{"formula": "Na2Li2SnO4", "sg": "C2/m", "case": "ε_[100] = +3%, uniaxial", "xc": "r2SCAN+D3(BJ)", "calculated smallest valence-to-conduction band gap at the same k-point [eV]": 2.728}
{"formula": "Be2CuGaS4", "sg": "I-42m", "xc": "GW (G0W0 from PBEsol)", "calculated smallest valence-to-conduction band gap at the same k-point [eV]": 3.393}
{"formula": "CsCu2BiCl6", "sg": "R-3", "case": "at a pressure of 0.5 GPa", "xc": "LDA", "calculated smallest valence-to-conduction band gap at the same k-point [eV]": 2.008}
{"formula": "GeTe", "sg": "Pmn21", "xc": "r2SCANh", "calculated smallest valence-to-conduction band gap at the same k-point [eV]": 1.155}
{"formula": "ordered Ge0.5Si2.5N4", "sg": "F-43m", "case": "ε_[111] = -1.6%, uniaxial", "xc": "RS-DDH", "calculated smallest valence-to-conduction band gap at the same k-point [eV]": 4.970}
{"formula": "BeS", "sg": "P42/mnm", "xc": "r2SCAN0", "calculated smallest valence-to-conduction band gap at the same k-point [eV]": 5.931}
{"formula": "B3NP2", "sg": "Imm2", "case": "+1.2% uniaxial strain along [001]", "xc": "GW (G0W0 from HSE06)", "calculated smallest valence-to-conduction band gap at the same k-point [eV]": 2.319}
{"formula": "NaYSSe", "sg": "R3m", "xc": "LDA", "calculated smallest valence-to-conduction band gap at the same k-point [eV]": 2.642}